Calculated properties

## Zr3Ge2 (space group P4/mbm), neutral Ge vacancy, 30-atom cell, Zr-rich
r²SCAN results
formation energy: 1.3 eV

## dizirconium silicide (space group I4/mcm, No. 140), Pb_Si defect, 1 out of 8
r²SCAN results
lattice constant a: 6.679 Å
lattice constant c: 5.367 Å
mean distance from the doped site to its 10 nearest neighbours: 2.910 Å
change in volume per atom: 2.856 %

## MgAl2Se4 (space group R-3m), sheet, 1 layer
HLE17 results
hole mass (harmonic mean over directions): 0.745 m_e

## In7P3As3Sb (space group Imm2, No. 44), Se_P defect (site 2 of 3), 1 out of 6
vdW-DF-C09 results
remark: doubtful: it includes the strain energy of another functional's geometry
substitution energy: -0.1 eV

## NbPt3Al2 (space group P4/mmm, No. 123)
LDA results
remark: doubtful: it includes the strain energy of another functional's geometry
formation energy: -0.9 eV/atom

## monoclinic aluminum orthoniobate (space group C2/m, No. 12), Hf_Nb defect, 1 out of 6
r²SCAN results
lattice constant a: 12.19 Å
lattice constant b: 3.770 Å
lattice constant c: 6.499 Å
mean distance from the doped site to its 6 nearest neighbours: 2.059 Å
change in volume per atom: 1.022 %

## In2BiTe (010) surface (space group Cmcm, No. 63), 8.9 Å slab
SG4 results
remark: doubtful: it includes the strain energy of another functional's geometry
surface energy: 0.3 J/m2

## In6P3AsSb2 (space group Pm), neutral As-on-In antisite (site 4 of 6), 24-atom cell
GAM results
net spin moment of the cell: 0.061 μB
largest spin moment on one atom: 0.010 μB

## L12 TiPd3 (space group Pm-3m, No. 221), W_Ti defect, 1 out of 8
AM05 results
remark: doubtful: it includes the strain energy of another functional's geometry
substitution energy: 3.3 eV

## In2TeS (space group Pmn2_1, No. 31)
PET-MAD-S 1.6 (machine-learned potential) results
remark: doubtful: it relaxed to a cell whose proportions differ from the given one's by over 8%
formation energy: -0.5 eV/atom

## MgCu6O8 (space group Fm-3m), neutral Mg-on-Cu antisite, 30-atom cell, from the pure elements
LDA results
remark: doubtful: it includes the strain energy of another functional's geometry
formation energy: -3.0 eV

## PtN₂ (space group Pa3̄, cubic), chlorine atom occupying a platinum lattice site, substitution level 1/8
r²SCAN results
substitution energy: 6.1 eV